Ca<sub>5</sub>AgAu<sub>4</sub> intermetallic [P4/mmm, no. 123] by r2SCAN → colour CIELAB (L*) 76, colour CIELAB (a*) 4, colour CIELAB (b*) 5, colour CIELAB (C*) 6